- NaK3Br4 (Cmmm): LDA ΔH<sub>f</sub> -2.02 eV/atom
- Sr<sub>2</sub>HgO<sub>3</sub> (No. 166): WC ΔH<sub>f</sub> -2.17 eV/atom
- In2GaAlP3Sb (Cm): SG4 ΔH<sub>f</sub> -0.17 eV/atom
- Pb<sub>5</sub>S<sub>4</sub>Te (No. 156): GGA-PBEsol ΔH<sub>f</sub> -0.36 eV/atom
- SrCaF<sub>4</sub> (No. 141): GGA-PBEsol ΔH<sub>f</sub> -3.94 eV/atom
- Zr<sub>6</sub>Ga<sub>2</sub>FeN<sub>3</sub> (No. 12): MACE-MPA-0 (machine-learned potential) ΔH<sub>f</sub> -1.00 eV/atom
- InGaAl3As5 (#44): SevenNet-0 (machine-learned potential) ΔH<sub>f</sub> -0.41 eV/atom
- GaAl<sub>5</sub>N<sub>3</sub>As<sub>3</sub> (No. 156): r²SCAN ΔH<sub>f</sub> -0.66 eV/atom
- AgAuI<sub>2</sub> (No. 194): GGA-PBEsol ΔH<sub>f</sub> -0.15 eV/atom
- WSi<sub>3</sub>C<sub>4</sub> (No. 38): TM ΔH<sub>f</sub> 0.14 eV/atom
- CsRb2LuI6 (R3): PET-MAD-S 1.6+D3(BJ) (machine-learned potential) ΔH<sub>f</sub> -1.88 eV/atom
- BaCo<sub>2</sub>Si<sub>2</sub> (No. 139): PET-OMat-S (machine-learned potential) ΔH<sub>f</sub> -0.47 eV/atom